Calculated properties

## reaction Mo(CH2CHCH2)Cp(CO)2* → Mo(CH2CHCH2)(CO)2* + (Cp)* on Mo(110) precovered with 11.4 O per nm², 1.75 nm² of surface per periodic cell
harmonic transition-state theory on r2SCAN+rVV10//rev-vdW-DF2 results
remark: the same calculation in rev-vdW-DF2 missed its lab check on clean surfaces' barriers; the layer has a lower arrangement that the search missed; the layer rearranges into a higher form than its reference, and a lower one may exist; a lower path may have been missed; only an estimate, as no saddle converged; may be too fast, as any rise to the separated fragments isn't counted; DFT didn't follow the whole path
log10 of the reaction probability per collision from the gas (300 °C, if the layer doesn't block it): -15.6

## reaction CH$_3$CH$_2$I* → CH$_3$CHI* + H* on Ru(0001) precovered with 1.3 DMPD per nm², 1.59 nm² cell, dmpd: 2,4-dimethylpentadienyl
harmonic transition-state theory on r2SCAN+rVV10//rev-vdW-DF2 results
remark: the same calculation in rev-vdW-DF2 missed its lab check on clean surfaces' barriers; any barrier to entering the layer is left out; only an estimate, as no saddle converged; further bonds break past the saddle
log10 of the reaction probability per collision from the gas (300 °C, if the layer doesn't block it): 0.0